Calculated properties

| compound | symmetry | case | method | result | measured |
|---|---|---|---|---|---|
| tetragonal ZrTiO₄ (100) | P4̄2₁m, tetragonal | 9.4 Å thick layer | OFR2 | ionization energy 7.30 eV | - |
| orthorhombic CdHgS₂ | Pna2₁, orthorhombic | - | Stillinger-Weber (force field) | average volume per atom 25.0 A^3/atom | - |
| β-BeO | - | - | SOGGA11 | photon energy at which the absorption coefficient reaches 10 μm⁻¹ 8.227 eV; power reflection coefficient at 589 nm 6.851 %; refractive index at 589 nm 1.709; extinction coefficient k at 589 nm 0.000; refractive index at 193 nm 1.876; extinction coefficient k at 193 nm 0.000 | BeO (hexagonal, P63mc): refractive index 1.72 (at 589 nm) |
| orthorhombic NiAg₂Cu₅ | Pmmm, orthorhombic | Li_Cu (next to 2 Ag and 10 Cu), 1 out of 20 | DFT-r2SCAN | substitution energy -0.28 eV | - |